KAlTi2O6 in C2/c; DFT-r2SCAN; m*_DOS (electrons): 7.0 m_0; conduction band effective density of states N_c at 300 K: 4.6e+20 cm^-3; energy separation between the two lowest conduction bands: 0.36 eV; hole effective mass m_h*: 4.0 m_0; m*_DOS,h: 7.5 m_0; effective valence band density of states (300 K): 5.1e+20 cm^-3
MgGa₂Te₄ in I-42m; r²SCAN+rVV10; m*_DOS (electrons): 0.20 m_0; conduction band effective density of states N_c at 300 K: 2.3e+18 cm^-3; energy separation between the two lowest conduction bands: 1.13 eV; hole effective mass m_h*: 0.54 m_0; m*_DOS,h: 2.2 m_0; effective valence band density of states (300 K): 8.1e+19 cm^-3
RbKGeSe₂S in C2/m; r²SCAN+rVV10; m*_DOS (electrons): 0.93 m_0; conduction band effective density of states N_c at 300 K: 2.3e+19 cm^-3; energy separation between the two lowest conduction bands: 0.90 eV; hole effective mass m_h*: 1.7 m_0; m*_DOS,h: 2.9 m_0; effective valence band density of states (300 K): 1.3e+20 cm^-3
Tl₃CeBi₃S₈ in R-3m; r²SCAN+rVV10; m*_DOS (electrons): 4.9 m_0; conduction band effective density of states N_c at 300 K: 2.7e+20 cm^-3; energy separation between the two lowest conduction bands: 0.14 eV; hole effective mass m_h*: 0.42 m_0; m*_DOS,h: 0.39 m_0; effective valence band density of states (300 K): 6e+18 cm^-3
C16H10CdCl2N10S2 in P-1; r²SCAN+rVV10; m*_DOS (electrons): 4.8 m_0; conduction band effective density of states N_c at 300 K: 2.7e+20 cm^-3; energy separation between the two lowest conduction bands: 0.48 eV; hole effective mass m_h*: 4.5 m_0; m*_DOS,h: 6.4 m_0; effective valence band density of states (300 K): 4.1e+20 cm^-3
In₂Te₂S in I4₁md; r²SCAN+rVV10; m*_DOS (electrons): 0.29 m_0; conduction band effective density of states N_c at 300 K: 3.9e+18 cm^-3; energy separation between the two lowest conduction bands: 0.15 eV; hole effective mass m_h*: 0.44 m_0; m*_DOS,h: 1.7 m_0; effective valence band density of states (300 K): 5.4e+19 cm^-3
CdScInCl₆ in P312; r²SCAN+rVV10; m*_DOS (electrons): 4.0 m_0; conduction band effective density of states N_c at 300 K: 2e+20 cm^-3; energy separation between the two lowest conduction bands: 0.17 eV; hole effective mass m_h*: 1.1 m_0; m*_DOS,h: 1.4 m_0; effective valence band density of states (300 K): 4.2e+19 cm^-3
Ca₂AgSbO₆ in P2₁/m; DFT-r2SCAN; m*_DOS (electrons): 1.9 m_0; conduction band effective density of states N_c at 300 K: 6.8e+19 cm^-3; energy separation between the two lowest conduction bands: 1.45 eV; hole effective mass m_h*: 4.1 m_0; m*_DOS,h: 14 m_0; effective valence band density of states (300 K): 1.3e+21 cm^-3
CsAgIrF₆ in C2; DFT-r2SCAN; m*_DOS (electrons): 25 m_0; conduction band effective density of states N_c at 300 K: 3.1e+21 cm^-3; energy difference from the first conduction band to the next with the same spin: 2.62 eV; E_CBM(opposite spin) − E_CBM: 2.58 eV; hole effective mass m_h*: 26 m_0; m*_DOS,h: 15 m_0
Cs₂GeO₂S in C2/m; r²SCAN+rVV10; m*_DOS (electrons): 0.42 m_0; conduction band effective density of states N_c at 300 K: 6.9e+18 cm^-3; energy separation between the two lowest conduction bands: 1.52 eV; hole effective mass m_h*: 3.7 m_0; m*_DOS,h: 6.3 m_0; effective valence band density of states (300 K): 3.9e+20 cm^-3
Fr₂(OH)Br in P2₁/m; r²SCAN+rVV10; m*_DOS (electrons): 0.32 m_0; conduction band effective density of states N_c at 300 K: 4.5e+18 cm^-3; energy separation between the two lowest conduction bands: 1.07 eV; hole effective mass m_h*: 4.4 m_0; m*_DOS,h: 9.4 m_0; effective valence band density of states (300 K): 7.2e+20 cm^-3
perovskite cadmium hafnate; DFT-r2SCAN; m*_DOS (electrons): 0.34 m_0; conduction band effective density of states N_c at 300 K: 5e+18 cm^-3; energy separation between the two lowest conduction bands: 2.02 eV; hole effective mass m_h*: 3.6 m_0; m*_DOS,h: 7.7 m_0; effective valence band density of states (300 K): 5.4e+20 cm^-3